Calculated properties

* orthorhombic AuCa3 in Pnma, No. 62: DFT-r2SCAN crystal density 4.00 g/cm^3, decomposition energy ΔE_d (compound minus competing phases) 1 meV atom⁻¹, E_coh per atom 2.92 eV/atom, DOS at E_F 0.87 per eV per atom